{"compound": "sulfur dioxide (SO2)", "space_group": "P41212, No. 92", "method": "r2SCAN+rVV10", "calculated least direct gap [eV]": 3.16}